{"compound": "gas-phase formation of Si(CH3)2(OH)2 and CH4 from Si(CH3)3(OH) and H2O by protonolysis", "method": "PW6B95-D3(BJ)//ωB97X-D3(BJ)", "remark": "the same calculation in ωB97M-V missed its lab check on activation energies", "activation enthalpy at 298 K (from separated reactants, singlet path) [kJ/mol]": 174.6}
{"compound": "the gas-phase protolysis WOF4 + CH3SH → WO(CH3S)F3 + HF", "method": "PW6B95-D3(BJ)//ωB97X-D3(BJ)", "remark": "the same calculation in ωB97M-V missed its lab check on activation energies; the saddle lies below the separated products", "activation enthalpy at 298 K (from separated reactants, singlet path) [kJ/mol]": 37.6}
{"compound": "abstraction reaction AlF3 + GeH3 → AlF2 + GeH3F in the gas phase", "method": "PBE0-D3(BJ)//ωB97X-D3(BJ)", "remark": "the same calculation in ωB97M-V missed its lab check on activation energies; the saddle lies below the separated products", "activation enthalpy at 298 K (from separated reactants, doublet path) [kJ/mol]": 41.2}
{"compound": "gas-phase oxidative-addition pathway from Co(CO)3 + CH4 to CoH(CH3)(CO)3", "method": "ωB97M-V//ωB97X-D3(BJ)", "remark": "this method missed its lab check on activation energies", "activation enthalpy at 298 K (from separated reactants, doublet path) [kJ/mol]": 84.5}
{"compound": "gas-phase formation of Mo(OH)4F2 and HF from Mo(OH)3F3 and H2O by protonolysis", "method": "PW6B95-D3(BJ)//ωB97X-D3(BJ)", "remark": "the same calculation in ωB97M-V missed its lab check on activation energies", "activation enthalpy at 298 K (from separated reactants, singlet path) [kJ/mol]": 40.4}
{"compound": "formation of Ru(OH)(SH)F4 from RuOF4 and H2S via gas-phase addition", "method": "PW6B95-D3(BJ)//ωB97X-D3(BJ)", "remark": "not checked against measurements; spin-contaminated; a far lower saddle may exist", "activation enthalpy at 298 K (from separated reactants, singlet path) [kJ/mol]": 116.8}
{"compound": "gas-phase formation of Sn(CH3)2I2 and CH4 from Sn(CH3)3I and HI by protonolysis", "method": "CCSD(T)//ωB97X-D3(BJ)", "remark": "the same calculation in ωB97M-V missed its lab check on activation energies; its basis overbinds saddles with such heavy atoms, so the barrier is probably too low", "activation enthalpy at 298 K (from separated reactants, singlet path) [kJ/mol]": 84.1}
{"compound": "gas-phase abstraction reaction between Al(N(CH3)2)3 and NH2 producing Al(CH3NCH2)(N(CH3)2)2 plus NH3", "method": "ωB97M-V//ωB97X-D3(BJ)", "remark": "this method missed its lab check on activation energies; the saddle lies below the separated products", "activation enthalpy at 298 K (from separated reactants, doublet path) [kJ/mol]": -103.5}
{"compound": "gas-phase protolysis WH(NH2)Cp2 + NH3 → W(NH2)2Cp2 + H2", "method": "PBE0-D3(BJ)//ωB97X-D3(BJ)", "remark": "the same calculation in ωB97M-V missed its lab check on activation energies", "activation enthalpy at 298 K (from separated reactants, singlet path) [kJ/mol]": 169.0}
{"compound": "the gas-phase oxidative addition Rh(acac)(cod) + SiH2Cl2 → Rh(SiH2Cl)(acac)(cod)Cl", "system": "acac: acetylacetonate, cod: 1,5-cyclooctadiene", "method": "ωB97M-V//ωB97X-D3(BJ)", "remark": "this method missed its lab check on activation energies; a lower saddle may exist", "activation enthalpy at 298 K (from separated reactants, singlet path) [kJ/mol]": 59.7}
{"compound": "the gas-phase ligand exchange SiH(OCH3)3 + BH3 → SiH2(OCH3)2 + BH2OCH3", "method": "PBE0-D3(BJ)//ωB97X-D3(BJ)", "remark": "not checked against measurements", "activation enthalpy at 298 K (from separated reactants, singlet path) [kJ/mol]": -21.0}
{"compound": "gas-phase reaction between Sb(N(CH3)2)3 and Al(CH3)3 that forms Sb(N(CH3)2)2(CH3) and Al(N(CH3)2)(CH3)2", "method": "PBE0-D3(BJ)//ωB97X-D3(BJ)", "remark": "not checked against measurements", "activation enthalpy at 298 K (from separated reactants, singlet path) [kJ/mol]": -21.2}